[r²SCAN+rVV10] MgHgSe2 (Pmn21): density = 5.79 g/cm³, energy above competing phases = 35 meV/atom, cohesive energy = 2.82 eV/atom
[r²SCAN+rVV10] LiAgMgSnO4 (P21/c): density = 5.85 g/cm³, cohesive energy = 4.64 eV/atom
[r2SCAN meta-GGA] SrSc7Se4S4 (Pmmm): density = 4.39 g/cm³, cohesive energy = 5.20 eV/atom, states at Fermi level = 0.582 per eV per atom
[r2SCAN meta-GGA] KLaCuH5 (Ama2): density = 3.56 g/cm³, energy above competing phases = 36 meV/atom, cohesive energy = 2.95 eV/atom
[r2SCAN meta-GGA] Ir3AuSn4 (P63/mmc): density = 12.82 g/cm³, cohesive energy = 4.97 eV/atom, states at Fermi level = 0.368 per eV per atom
[r²SCAN+rVV10] 3R-zirconium dichloride: density = 4.19 g/cm³, energy above competing phases = -103 meV/atom, cohesive energy = 4.91 eV/atom
[r²SCAN+rVV10] Sr4Pd (Cmmm): density = 3.34 g/cm³, energy above competing phases = 9 meV/atom, cohesive energy = 2.71 eV/atom, states at Fermi level = 0.54 per eV per atom
[r2SCAN meta-GGA] Ti6Al2Ge4C3 (C2/c): density = 5.06 g/cm³, energy above competing phases = 81 meV/atom, cohesive energy = 5.56 eV/atom, states at Fermi level = 0.42 per eV per atom
[r²SCAN+rVV10] Mg2CdTeSe2 (Cmc21): density = 4.29 g/cm³, energy above competing phases = 56 meV/atom, cohesive energy = 3.23 eV/atom
[r2SCAN meta-GGA] RbBaTa2Nb3O9 (P4mm): density = 7.91 g/cm³, energy above competing phases = 1 meV/atom, cohesive energy = 6.71 eV/atom, states at Fermi level = 0.18 per eV per atom
[r²SCAN+rVV10] KPb5LuO12 (C2/m): density = 7.83 g/cm³, energy above competing phases = 42 meV/atom, cohesive energy = 4.37 eV/atom
[DFT (PBEsol)] Bi2Si2O7 (C2/m): density = 6.37 g/cm³, energy above competing phases = 38 meV/atom